Computed values

Crystal; Case; Method; Remark; Minimum pseudocubic lattice parameter [Å]; Length of the middle pseudocubic axis [Å]; Long-axis lattice parameter of the pseudocubic cell [Å]
ZrO₂ in the tetragonal P42/nmc phase; pinned to the (101) surface mesh of the polar phase at +1% biaxial strain, own lowest-energy film orientation; r2SCAN+rVV10; not checked against measurements; 5.084; 5.111; 5.219